[DFT (r2SCAN)] HfWO4 (space group Cmmm): density of states within about 0.2 eV of the Fermi level = 0.734 states/eV per atom
[DFT (LDA)] TiNbO₄ (space group P4̄2₁m), (100) surface, thickness t = 9.4 Å: ionization energy = 4.87 eV